Computed values

According to r2SCAN meta-GGA, arsenic-site germanium (Ge_As) (next to 2 Al and 2 Ga) in monoclinic ordered Ga₀.₆₂₅Al₀.₃₇₅As₀.₂₅Sb₀.₇₅ (Pm, monoclinic) (on 1 of 4 sublattice sites) has an a-axis lattice constant of 7.352 Å, a lattice constant b of 4.249 Å, a unit-cell parameter c of 14.07 Å, an average distance from the impurity site to the 4 nearest atoms of 2.473 Å and a relative change in mean atomic volume of -0.032 %.